First-principles data

With PBEsol, we obtain for InAlB2As4 (I-42m) (remark: doubtful: the gap is so narrow that the bands may be inverted) a mean electron effective mass of 0.23 m_e. Calculations on ZnAl2Te4 (P-42m) with PBEsol yield a bulk modulus of 38 GPa. With PET-OMat-S (machine-learned potential), we obtain for Cd2ZnS2Te (P3m1) (+1.5% [1-100] uniaxial strain) an energy relative to the unstrained cell of 0.780 meV/atom and a uniaxial stress, positive in tension of 0.613 GPa. Calculations on Ti2NbVO8 (P2/m) (+1% (001) biaxial strain) with PBEsol yield a net magnetic moment of 0.16 μB/atom. Calculations on thortveitite-type Sc2Si2O7 (under 10 GPa) with LDA yield a calculated band gap of 4.47 eV. Calculations on TiSiC2 (P63mc) (-0.75% [11-20] uniaxial strain) with LDA yield a mean electron effective mass of 0.65 m_e. With LDA, we obtain for USb2 (P4/nmm) a reflectance at 589 nm of 54.28 %, a refractive index at 589 nm of 3.705, an extinction coefficient at 589 nm of 3.205, a refractive index at 193 nm of 1.358 and an extinction coefficient at 193 nm of 2.793. Calculations on MgZn2Se3 (P-3m1) with r²SCAN yield a density of states within about 0.4 eV of the Fermi level of 0.192 states/eV per atom. Calculations on BaHfN2 (P4/nmm) with LDA (remark: doubtful: it includes the strain energy of another functional's geometry) yield a formation energy of -1.71 eV/atom. With PET-OMat-S (machine-learned potential), we obtain for Ga4SbN3 (P63mc) a shear modulus (Hill average) of 24.78 GPa, a Young's modulus (Hill average) of 68.30 GPa, an elastic constant C11 of 102.3 GPa, an elastic constant C12 of 87.71 GPa, an elastic constant C13 of 67.16 GPa and an elastic constant C33 of 215.4 GPa. Calculations on Hf4C2AsSe (P-6m2) (-0.75% (0001) biaxial strain) with r²SCAN yield a strain normal to the (0001) plane of 0.494 %. Calculations on Ge4SSe6Te (P3m1) with rVV10 (remark: without LO-TO splitting) yield a highest zone-center phonon frequency of 309 cm-1.